{"formula": "Ba1 Cd1 F4", "sg": "Cmc21, no. 36", "xc": "r2SCAN+rVV10", "volume [Å³/atom]": 16.6}
{"formula": "Al1 Hf2", "sg": "I4/mcm, no. 140", "xc": "DFT (r2SCAN)", "volume [Å³/atom]": 20.2}
{"formula": "TmCu2Ge2", "sg": "I4/mmm", "xc": "r2SCAN+rVV10", "bulk modulus [GPa]": 119}
{"formula": "La3SiN", "sg": "Pnma", "xc": "r2SCAN+rVV10", "ratio of the second-greatest to the greatest of the three principal plasma energies": 0.87, "share of sunlight that a flat surface absorbs [%]": 51, "transmittance of daylight through a film 10 nm thick [%]": 31, "plasmonic quality −ε1/ε2 at 1550 nm": 0.33, "reflectance at 1550 nm [%]": 64, "contrast of the reflectance between polarisations at 1550 nm [points]": 9}
{"formula": "cubic gallium arsenide", "xc": "DFT (r2SCAN)", "electron-phonon coupling λ with 0.05 holes per atom in r2SCAN": 0.218, "logarithmic mean energy of the phonons that couple with 0.05 holes per atom in r2SCAN [meV]": 17.8, "superconducting temperature by anisotropic theory with 0.05 holes per atom in r2SCAN [K]": 0.0, "superconducting temperature with 0.05 holes per atom in r2SCAN [K]": 0.0}
{"formula": "Ho4BS3", "sg": "Cmmm", "xc": "anisotropic Eliashberg theory in r2SCAN", "superconducting temperature by anisotropic Eliashberg theory in r2SCAN, with any correction for spin-orbit coupling [K]": 0.0}
{"formula": "Ag1 Cl8 Mn3", "sg": "C2/m, no. 12", "xc": "r2SCAN+rVV10", "remark": "the magnetic order is undecided", "largest atomic moment [μB]": 4.42, "magnetisation [T]": 0.60, "lead of parallel spins over the best other order [meV per magnetic atom]": 2}
{"formula": "NbSb6O12", "sg": "R-3", "xc": "Meep, on r2SCAN", "wire-grid extinction ratio at 365 nm [dB]": 3.3, "wire-grid transmittance at 365 nm [%]": 90}
{"formula": "HgZnGe2As4", "sg": "I-4", "xc": "HSE06+D3", "calculated band gap [eV]": 0.64}
{"formula": "Cd1 Cu2 Se3 Si1 Te1", "sg": "Cm, no. 8", "xc": "hybrid DFT (HSE06)", "calculated least direct gap [eV]": 1.42}
{"formula": "Pb4SnTeS4", "sg": "R3m", "case": "(11-20) surface", "xc": "r2SCAN+rVV10", "remark": "perhaps lowered by a distortion", "surface energy [J/m2]": 0.53}
{"formula": "HgBeS2", "sg": "I-42d", "xc": "HSE06+D3", "net moment [μB/atom]": 0.00}
{"formula": "As1 In1 Se1", "sg": "Pnma, no. 62", "xc": "ensemble Monte Carlo (on r2SCAN's valleys corrected by HSE06)", "fall of the electrons' velocity between the field of its maximum and twice that field [%]": 20, "maximum drift velocity of electrons [10⁷ cm/s]": 1.13, "field at which electrons reach 90% of their maximum velocity [kV/cm]": 21, "electron mobility along the field by Monte Carlo [cm²/(V s)]": 670, "mean energy of electrons at 100 kV/cm [eV]": 0.574, "mean velocity of electrons over their first 50 nm at 100 kV/cm [10⁷ cm/s]": 2.20}
{"formula": "rock-salt titanium nitride", "sg": "Fm-3m, no. 225", "case": "(100) surface plane", "xc": "r2SCAN+rVV10", "surface energy [J/m2]": 1.82}
{"formula": "In1 Se3", "sg": "P2/c, no. 13", "xc": "hybrid DFT (HSE06)", "calculated band gap [eV]": 2.02}
{"formula": "Co1 In1", "sg": "P6/mmm, no. 191", "xc": "DFT (r2SCAN)", "largest atomic moment [μB]": 1.73, "magnetisation [T]": 0.53, "size of the spin polarisation at Fermi level [%]": 54, "lead of parallel spins over the best other order [meV per magnetic atom]": 84}